At the r2SCAN meta-GGA level, a Zn atom (bonded to 4 O at 1.95 to 2.03 Å) in amorphous mixed oxide of indium, gallium and zinc in the atomic proportions 1:1:4 (defect-free, melt-quenched sample 1) (remark: such values missed their lab check; a learned potential made the glass; the sign means little, as η is near 1) shows a ⁶⁷Zn quadrupolar coupling constant C_Q of -16.0 MHz and an asymmetry ηQ of the quadrupole coupling tensor of 0.92.
At the DFT-LDA level, Ca/Ta co-substituted rutile TiO2 (1 Ca and 2 Ta per 16 f.u., each replacing one Ti) (lowest-energy ordering found, stress-free lattice, symmetry P1, ideal rutile axes chosen so that a ≤ b, single domain, mechanically clamped response at 0 K) (remark: the same calculation in r2SCAN+rVV10 missed its lab check; the rutile cell can't hold a distortion that may lower it; functionals disagree on how polar it is; the cell is polar, so this may be a frozen ferroelectric's response; undoped rutile TiO2 comes out much too soft) shows a secant permittivity along c between ±1 MV/cm of 248, a field-induced polarization at 1 MV/cm along c (stiffer field polarity) of 16.87 μC/cm², a dielectric energy density at 1 MV/cm along the stiffer of the ±c directions of 7.25 J/cm³, a P_ind (1 MV/cm, c axis, softer polarity) of 26.80 μC/cm² and a stored energy density at 1 MV/cm along c (softer field polarity) of 12.76 J/cm³.
According to HSE06//r2SCAN+rVV10, a rearranged form of amorphous SiO2 with OH, after adsorbing 4.1 HCl per nm² (1.45 nm² cell) (remark: a rebuilt layer, which a real surface needn't reach; one patch of a glass that a learned potential made) has a valence band maximum of the slab's upper half relative to vacuum of -8.60 eV and a conduction band minimum of the slab's upper half relative to vacuum of -1.90 eV.
At the r2SCAN meta-GGA level, an O atom (bonded to 3 In and 1 Zn at 2.07 to 2.20 Å) in amorphous In-Ga-Zn oxide (In:Ga:Zn = 2:1:2) (defect-free, quenched sample 3) (remark: such values missed their lab check; a learned potential made the glass) shows a ¹⁷O quadrupolar coupling constant C_Q of -2.14 MHz and an asymmetry ηQ of the quadrupole coupling tensor of 0.62.
At the r2SCAN meta-GGA level, interfacial Si in the Cu(111)/Ti-TiN(111) coincidence interface (Ti-terminated TiN) (most stable interstitial site, solute density one per 0.66 nm², cells matched 4:3 at the surfaces, in-plane twist 30°, TiN strains -2.4% and -2.4%) (remark: not checked against measurements; an idealized interface, with no sites tried inside the TiN) shows a segregation energy relative to a substitutional site in bulk Cu (negative = favorable segregation) of 0.24 eV.
At the dielectric-dependent range-separated hybrid r2SCAN level, a single O atom adsorbed on the Se side of free-standing 2H Janus MoSSe monolayer (remark: such values missed their lab check) shows a (0/−1) CTL above the VBM of 2.68 eV, a (0/−1) CTL below the CBM of -0.08 eV and a defect level ε(0/-1) with respect to the vacuum level of -3.66 eV.
At the r2SCAN meta-GGA level, interstitial F in Ag in Fm-3m (most stable site, F next to 6 Ag) shows a Bader charge on F of -0.76 e and a V_Bader(F) of 9.3 Å³.
At the transition-state theory on ωB97M-V//r2SCAN+rVV10 level, the etch step (*Ge)2(*GeH)SiF + HF(g) → (*Ge)2SiF2 + *GeH2 (HF breaking the Si-Ge dimer bond; Ge in place of three of the site's Si neighbours) on Si(100)-(2×1):H with one H on each dimer atom (1.18 nm² surface cell) (remark: r2SCAN+rVV10 missed its lab check on barriers) shows a log10 of the pseudo-first-order rate constant in s⁻¹ per free site, from the gas at 1 Torr and 25 °C of -16.0, a log10 of the pseudo-first-order rate constant in s⁻¹ per free site, from the gas at 1 Torr and 250 °C of -7.7, a log10 of the pseudo-first-order rate constant in s⁻¹ per free site, from the gas at 1 Torr and 600 °C of -3.3, a log10 k (k in s⁻¹) at 25 °C, starting from the adsorbed state of -11.0, a log10 k (k in s⁻¹) at 250 °C, starting from the adsorbed state of -1.0 and a log10 k (k in s⁻¹) at 600 °C, starting from the adsorbed state of 4.3.
At the RPBE//rev-vdW-DF2 level, H(ads) on Mo(110) predosed with N to 6.8 atoms per nm² (surface cell area 1.75 nm²) (remark: the same calculation in rev-vdW-DF2 missed its lab check on clean surfaces) shows an E_f [reference species: H2(g)] of -0.42 eV.
At the binary-encounter-Bethe (BEB) theory on Hartree-Fock orbitals with an ωB97M-V threshold level, gaseous Mo(cod) (name: (1,5-cyclooctadiene)molybdenum) (remark: not checked against measurements; Hartree-Fock's electronic state may differ from DFT's) shows a peak electron-impact TICS of 26.9 Å² and an electron energy at the peak of the ionisation cross section of 70 eV.
At the r2SCAN meta-GGA level, a Zn atom (neighbours O at 1.92, 1.94, 2.04 and 2.13 Å; nearest metal Ga at 3.02 Å) in amorphous mixed oxide of indium, gallium and zinc in the atomic proportions 3:2:1 (defect-free, melt-quenched sample 2) (remark: not checked against measurements; a learned potential made the glass) shows a Zn 1s binding energy shift without final-state effects, relative to the Zn average in the defect-free film of 0.26 eV.
At the r2SCAN meta-GGA level, carbon adsorption system on fcc aluminum (100) with one adsorbed atom per cell (surface cell area 128 Å²) (remark: not checked against measurements) shows a k∥-conserving fraction of electron reflection of 0.59 and an interband reflection fraction for electrons of 0.05.
At the RPBE on r2SCAN+rVV10 geometries level, Pt single atom on pristine GaSe monolayer, free-standing (remark: not checked against measurements) shows an energy barrier for passing through the monolayer from its lowest-energy site of 2.07 eV.
According to optB88-vdW//r2SCAN+rVV10, HfCl4 adsorbed on a full inhibitor layer of butylphosphonic acid (bound by BuPO3H2 + OH* → PC4H10O3* + H2O; 3.4 per nm²) on amorphous MoO3, OH coverage 4.1 nm⁻² (native MoOx model) (1.46 nm² supercell) (remark: not checked against measurements; a structure isn't fully relaxed; includes a rearrangement of the surface; one patch of a glass that a learned potential made) has an adsorption energy for molecular (undissociated) adsorption, negative if favorable of -1.36 eV.
At the B3LYP-D4/C-PCM with no outer waters level, [Cd(C3H4N2)(OH)(H2O)4]⁺ in aqueous solution (octahedral, singlet, ligand bound by 1 ring N, protonated at ring N; ligand, in any protonation state: imidazole) shows a max. harmonic vib. freq. of 3839 cm⁻¹.
According to r2SCAN on HSE06 geometries, Mg on Zn's site next to a vacancy of Zn in InGaZnO4 in P2/m (Ga and Zn ordered in rows, charge -1, spin 1/2, about C1 symmetry, nucleus: Ga with 5 O at 1.87 to 2.15 Å, 1.89 Å from the atom with the most spin) (remark: this charge is never the stable one; the isotropic part lacks core polarization; in a test radical the isotropic part was over 25% off the all-electron value) has a ⁶⁹Ga isotropic hyperfine coupling of -97.2 MHz and an anisotropic part (A∥ − a_iso)/2 of the ⁶⁹Ga hyperfine interaction of -1.16 MHz.
According to RPBE//rev-vdW-DF2, IrO(hfac)* → IrO* + hfac* on the Ir(211) surface (hfac: hexafluoroacetylacetonate) (remark: this method puts whole depositions too far uphill) has a reaction energy at infinite separation of the adsorbed species of -1.07 eV.
According to binary-encounter-Bethe (BEB) theory on Hartree-Fock orbitals with an ωB97M-V threshold, gaseous P(OH) (name: hydroxophosphorus) (remark: not checked against measurements) has a total electron ionization cross section at 10 eV of 0.188 Å², a total electron ionization cross section at 12 eV of 0.589 Å², a total electron ionization cross section at 15 eV of 1.19 Å², a total electron ionization cross section at 20 eV of 2.27 Å², a total electron ionization cross section at 30 eV of 3.83 Å² and a total electron ionization cross section at 50 eV of 5.01 Å².
According to r2SCAN+rVV10, the reaction InH2* + F* + H2(g) → InH3* + HF(g) at a top In atom (originally bonded to 6 F) on InF3(01-12) surface (1.17 nm² surface cell) (remark: not checked against measurements; a state may be metastable) has a ΔE of ligand uptake of 1.17 eV.
According to r2SCAN+rVV10 on rescaled rev-vdW-DF2 geometries, W in place of one Si atom in the top plane of the Si-terminated Mo3Si(110) surface (remark: the same calculation in rev-vdW-DF2 missed its lab check on pure metals) has an E_f(W_Si) with respect to solid W and Si of 3.40 eV and a segregation energy E_seg with respect to the same type of site at a depth of 3.2 Å (negative if this site is favoured) of 1.09 eV.
According to HSE06-D3(BJ)//r2SCAN+rVV10, the etch step (*N)3SiF + HCl(g) → (*N)2SiClF + *NH (HCl breaking the Si-N back bond) on Si3N4 (amorphous, surface F: 4.3 nm⁻², surface NH: 4.3 nm⁻²) (1.16 nm² slab cell, reaction at the Si with starting bonds of 1.58 Å to F and 1.73, 1.77 and 1.80 Å to N, of which the 1.77 Å one is cleaved) (remark: r2SCAN+rVV10 missed its lab check on barriers; a higher saddle may lie on the way; its edge-sharing tetrahedra may be unusually reactive; one patch of a glass that a learned potential made; one site of one small amorphous model; the saddle covers only a later part of the step; the saddle covers only part of the step; the surface is metastable, as it has a lower form) has a backward barrier of 0.49 eV.
At the PBEsol ΔSCF on HSE06 geometries level, a Si atom (bonded to 4 Si at 2.35 to 2.36 Å; 2.1 Å into the Si from the interface) in a stack of pseudomorphic Ge on Si(001) (remark: atoms' shifts narrowly missed their lab check; one small model of the interface; the frozen core made Si's shifts 12% too large in test molecules) shows an EB − ⟨EB⟩ for Si 2p (average taken inside the Si layer) of -0.02 eV, an initial-state contribution to the Si 2p core-level shift relative to the mean line inside the Si of -0.01 eV and a total minus initial-state Si 2p core-level shift (both relative to the mean line inside the Si) of -0.01 eV.
At the rev-vdW-DF2 level, CH3C(CH2)N adsorbed on Al-terminated Al3Ta(110) shows a q_Bader(ads) of -1.56 e, a ΔΦ (after minus before adsorption) at one adsorbate per 1.4 nm² of -0.11 eV and a largest harmonic frequency of the adsorbed species of 3132 cm⁻¹.
At the transition-state theory on r2SCAN+rVV10 (no better than guessing on published processes) level, the initial uptake of MoCl5 after the inhibitor pyridine (100 Pa; a full layer wherever it stays) on bare (100) face of TiN vs. amorphous SiO2 with 4.1 OH per nm² (p_precursor = 10 Pa) (remark: this method missed its lab check on sticking probabilities; first steps on ideal surfaces, not a film's selectivity; one patch of a glass that a learned potential made; the limits are for a further step that takes 1 s or no time; the slab has a lower form; this approach missed its lab check on selectivity; uptake on SiO2 may be too low; uptake on TiN(100) may be too high) shows a lower limit of lg(r_TiN(100)/r_SiO2) at 550 °C of 0.9 and an upper bound of the log10 uptake-rate ratio of TiN(100) to SiO2 at 550 °C of 2.2.